Compound	Space group	Functional	Result
Ga2NP	P3m1	SCAN	calculated energy gap 0.00 eV
Ru2PtCuAl2	P4/mmm	SevenNet-0 (machine-learned potential)	bulk elastic modulus 172 GPa